r²SCAN+rVV10 with HSE06 band edges gives a LuPd (110)/Sr₂GeSe₄ (010) Schottky contact (remark: this method failed a lab check: a barrier's change between two metals on one substrate) a ΦBn of 0.43 eV and a ΦBp of 2.21 eV.

r²SCAN with HSE06 band edges gives the lanthanum monotelluride/AlGaSb₂ (001) contact (remark: this method failed its lab check) a ΦBn of 0.96 eV and a ΦBp of -0.11 eV.

r²SCAN+rVV10 with HSE06 band edges gives a Mn₅Ge₃ (0001)/SrZn₂P₂ (0001) Schottky contact (remark: this method failed a lab check: a barrier's change between two metals on one substrate) a ΦBn of 1.19 eV and a ΦBp of 0.26 eV.

r²SCAN with HSE06 band edges predicts that the rhodium dioxide/boron phosphide (001) contact (remark: this method failed its lab check) has a ΦBn of 0.85 eV and a ΦBp of 1.09 eV.

r²SCAN+rVV10 with HSE06 band edges gives an iron palladium (001)/Gd₃BiO₃ (100) Schottky contact (remark: this method failed a lab check: a barrier's change between two metals on one substrate; 4f levels left out) a ΦBn of 0.95 eV and a ΦBp of -0.33 eV.

DFT (r2SCAN) predicts that oxygen substitutional impurity on the carbon site at the interface between Mo(110) and 4H-SiC(0001) (1.22×10¹⁴ cm⁻²) (remark: the cell has a built-in field; an idealized interface; this method failed its lab check on Si and Ge) has an electron barrier height of 1.53 eV and a hole barrier height of 1.07 eV.

r²SCAN with HSE06 band edges predicts that the TiCo₃/3C-SiC (001) contact (remark: this method failed its lab check) has a ΦBn of 0.37 eV and a ΦBp of 1.86 eV.

r²SCAN+rVV10 with HSE06 band edges predicts that molybdenum ditelluride monolayer/cobalt disilicide (111) (remark: this method failed a lab check: a barrier's change between two contacts, against spectra) has a ΦBn of 1.13 eV and a ΦBp of 0.246 eV.

r²SCAN+rVV10 with HSE06 band edges predicts that a platinum diselenide (0001)/SnSb₂Te₄ (0001) Schottky contact (remark: this method failed a lab check: a barrier's change between two metals on one substrate) has a ΦBn of 0.13 eV and a ΦBp of 0.09 eV.

r²SCAN with HSE06 band edges predicts that the Hf₂Pd/3C-SiC (110) contact (remark: this method failed its lab check) has a ΦBn of 0.48 eV and a ΦBp of 1.75 eV.

r²SCAN with HSE06 band edges gives TiAl3 on AlN(0001) (remark: this method failed its lab check) a ΦBn of 2.94 eV and a ΦBp of 2.66 eV.

r²SCAN with HSE06 band edges gives the Nb₄N₅/AlGaN₂ (0001) contact (remark: this method failed its lab check) a ΦBn of 1.68 eV and a ΦBp of 2.50 eV.